Formula  Space group  System  Functional  Remark  Mean outward shift of the defect site's first shell of neighbours [Å]  Largest shift of a host atom [Å]
CuInSn  P4/nmm  neutral antisite Cu on the Sn sublattice, 24-atom supercell  DFT-r2SCAN  -  -0.019  0.185
ordered PbS$_{0.5}$Te$_{0.5}$  R$\bar{3}$m  neutral antisite Pb on the Te sublattice, 32-atom supercell  DFT-r2SCAN  -  0.006  0.068
HfZrNb$_2$N$_4$  P3m1  neutral antisite Nb on the Zr sublattice, 32-atom supercell  DFT-r2SCAN  -  -0.028  0.034
Pt$_5$PdGe$_2$Si  Cm  neutral Pt vacancy (site 1 of 3), 27-atom supercell  DFT-r2SCAN  -  0.000  0.199
Cd$_2$Zn$_5$S$_5$Te$_2$  R3m  neutral Te vacancy (site 2 of 2), 42-atom supercell  DFT-HSE06  -  -0.336  1.058
YPt6B2  P6/mmm  neutral Y vacancy, 54-atom cell  DFT-r2SCAN  -  0.007  0.025
ordered Ga$_{0.75}$Al$_{0.25}$As  Pmm2  neutral antisite Al on the Ga sublattice (site 2 of 2), 32-atom supercell  DFT-PBEsol  -  -0.005  0.005
Mg$_3$Y$_3$AuAgCu  P3  neutral antisite Au on the Y sublattice, 27-atom supercell  DFT-r2SCAN  -  -0.062  0.279
BeCu$_2$Cl$_4$  I$\bar{4}$2m  neutral Be vacancy, 35-atom supercell  DFT-r2SCAN  -  0.131  0.214
Nb$_3$Sb  Pm$\bar{3}$n  neutral antisite Sb on the Nb sublattice, 32-atom supercell  DFT-r2SCAN  -  0.044  0.124
MgIr$_4$NiGa$_2$  P4/mmm  neutral Ir vacancy, 32-atom supercell  DFT-r2SCAN  -  -0.041  0.141
ordered MoS₀.₂₅Se₀.₂₅Te₁.₅  Cm, #8  neutral Te_Mo (site 3 of 4), simulation box of 24 atoms  r²SCAN+rVV10  -  0.278  0.649
Ca$_7$Sn$_2$GeN$_2$  Cmmm  neutral Ca vacancy (site 3 of 4), 24-atom supercell  DFT-r2SCAN  -  0.141  0.474
Pd$_2$CuSn  P4/mmm  neutral Sn vacancy, 32-atom supercell  DFT-r2SCAN  -  -0.051  0.096
ZrIrCo$_4$  F$\bar{4}$3m  neutral antisite Co on the Ir sublattice, 24-atom supercell  DFT-r2SCAN  -  -0.006  0.010
LiFeO$_3$  P1  neutral Fe vacancy (site 2 of 2), 30-atom supercell  DFT-r2SCAN  not the ground state  0.201  0.305
Sc3RuCo2Ga3  P31m  neutral Ga-on-Co antisite, 27-atom cell  DFT-r2SCAN  -  0.097  0.146
ZrMo2N3  P63/mcm  neutral N vacancy, 36-atom cell  DFT-r2SCAN  -  0.011  0.040
HgZn$_6$Te$_7$  P1  neutral antisite Zn on the Te sublattice (site 6 of 7), 28-atom supercell  DFT-r2SCAN  -  -0.221  1.302
SrAu$_6$Ga$_4$  P$\bar{6}$m2  neutral Ga vacancy (8-fold site), 33-atom supercell  DFT-r2SCAN  -  -0.180  0.859
In8Te2Se3S3  Pm  neutral Se-on-S antisite (site 2 of 3), 32-atom cell  r²SCAN+D3(BJ)  -  0.030  0.064
skutterudite CeFe₄As₁₂  -  neutral Vac_Fe, simulation box of 34 atoms  DFT-PBEsol  -  -0.021  0.030
Y$_6$GeP$_2$Se$_3$  P$\bar{1}$  neutral Se vacancy (site 1 of 2), 36-atom supercell  DFT-r2SCAN  -  -0.001  0.019
MoRhPt  I4mm  neutral Pt vacancy, 27-atom supercell  DFT-r2SCAN  -  -0.022  0.066